compound & symmetry & theory & remark & mixing enthalpy with respect to P2/m Sb4SeTe5 and P2/m Bi4SeTe5 [meV per atom] \\
\hline
BiSb3SeTe5 & Pm, no. 6 & HSE06+D3 & - & 3.081 \\
Bi3SbSeTe5 & Pm, no. 6 & B3LYP & doubtful: it includes the strain energy of another functional's geometry & 1.859 \\